Calculated properties

RhCu2Zn5 (C2/m, #12), Rh(Zn)^{0} (next to 4 Rh and 8 Zn), 32-atom supercell, referenced to the pure elements; GGA-PBEsol (remark: doubtful); energy of formation -0.15 eV
TiWB2 (Amm2, #38), (110) facet, 4.4 Å thin film; PET-MAD-S 1.6 (machine-learned potential); surface energy 3.38 J m⁻²
Sc5Ge3 (P63/mcm, #193), Ru(Ge), 1 out of 12; GGA-PBEsol; energy of substitution 1.67 eV
In3AlP3As (Amm2, #38); PET-OMAD-S+D3(BJ) (machine-learned potential); mean atomic volume 24.0 Å³ per atom
Sc2HfInC (P4/mmm), neutral In-on-Sc antisite, 30-atom cell, from the pure elements; OFR2 (remark: doubtful: it includes the strain energy of another functional's geometry); energy of formation 2.45 eV
Y2Cu2Ga (Cmmm, #65); GGA-PBEsol; DOS within ~0.2 eV of E_F 0.704 states/eV per atom; modulus of rigidity (Hill average) 28.72 GPa; VRH Young's modulus 76.99 GPa; Poisson's ratio (Hill) 0.340; longitudinal sound speed in the polycrystalline material 4.291 km s⁻¹; polycrystalline transverse sound velocity 2.112 km s⁻¹
BaTiRhP2 (I-4m2, #119), V(Ti)^{0}, 25-atom supercell, referenced to the pure elements; r²SCAN; energy of formation 3.02 eV
CoNiAs (F-43m); HSE; DOS within ~0.2 eV of E_F 0.392 states/eV per atom; average band velocity magnitude at E_F 4.452 10⁵ m/s
Sr2Zn4AlGe3 (P-4m2, #115), V(Zn)^{0} (site 3 of 3), 30 atoms per supercell; r²SCAN (remark: doubtful); DOS within ~0.4 eV of E_F 0.254 states/eV per atom
Al4PAsSb2 (Cm, #8), (010) facet, 6.2 Å thin film; HSEsol; electron affinity χ 4.94 eV
RuCo2Ni2Al5 (Amm2, #38); GGA-PBEsol; net magnetization 0.03 μ_B/atom
ordered In0.6Al0.4Sb (R3m, #160), (11-20) facet, 9.0 Å thin film; WC (remark: doubtful: it includes the strain energy of another functional's geometry); surface energy 0.49 J m⁻²